* La,Nb-codoped polar orthorhombic ZrO2 (Pca2₁) with 3.12% La and 3.12% Nb on the cation sites, cell and ions relaxed to zero stress, single Zr30LaNbO64 SQS cell: DFT-LDA (remark: not checked against measurements) Hill bulk modulus, BH 217 GPa, GH 106 GPa
* polar orthorhombic (Pca21) HfO2 with La on 3.12% of the cation sites, Sc on 3.12% of the cation sites and compensating vacancies on 1.56% of the O sites, stress-free, one quasi-random Hf30LaScO63 cell: hybrid DFT (HSE06) (remark: not checked against measurements) Hill bulk modulus, BH 208 GPa, GH 110 GPa
* tetragonal P42/nmc HfO2 with Mg and Ta substituting 6.25% and 12.5% of the cations, respectively, cell and ions relaxed to zero stress, single Hf26Ta4Mg2O64 SQS cell: r2SCAN+rVV10 (remark: not checked against measurements; the tetragonal cell is distorted, and is tetragonal only on average) Hill bulk modulus, BH 208 GPa, GH 63 GPa
* Yb-doped polar orthorhombic Hf0.5Zr0.5O2 (Pca2₁) with Yb on 6.25% of cation sites and charge-compensating vacancies on 1.56% of O sites, cell and ions relaxed to zero stress, single Hf15Zr15Yb2O63 SQS cell: DFT (r2SCAN) (remark: not checked against measurements) Hill bulk modulus, BH 210 GPa, GH 104 GPa
* nitrogen-doped polar orthorhombic ZrO2 (space group Pca2_1), N on 3.12% of anion sites, compensating V_O on 1.56% of O sites, Zr32O61N2 cell at its equilibrium lattice parameters: DFT (r2SCAN) (remark: not checked against measurements) Hill bulk modulus, BH 209 GPa, GH 102 GPa
* gadolinium- and germanium-doped Pca2_1 Hf0.5Zr0.5O2 with the two dopants on 12.5% and 6.25% of the cation sites respectively and 3.12% of the O sites vacant for charge compensation, cell and ions relaxed to zero stress, single Hf13Zr13Gd4Ge2O62 SQS cell: hybrid DFT (HSE06) (remark: not checked against measurements) Hill bulk modulus, BH 190 GPa, GH 81 GPa
* Y,Ge-codoped t-ZrO2 (P42/nmc) with 6.25% Y and 3.12% Ge on the cation sublattice and 1.56% of O sites vacant for charge compensation, cell and ions relaxed to zero stress, single Zr29Y2GeO63 SQS cell: r2SCAN+rVV10 (remark: not checked against measurements) Hill bulk modulus, BH 201 GPa, GH 72 GPa
* La,Si-codoped t-ZrO2 (P42/nmc) with 12.5% La and 6.25% Si on the cation sublattice and 3.12% of O sites vacant for charge compensation, cell and ions relaxed to zero stress, single Zr26La4Si2O62 SQS cell: r2SCAN+rVV10 (remark: not checked against measurements; the tetragonal cell is distorted, and is tetragonal only on average) Hill bulk modulus, BH 189 GPa, GH 64 GPa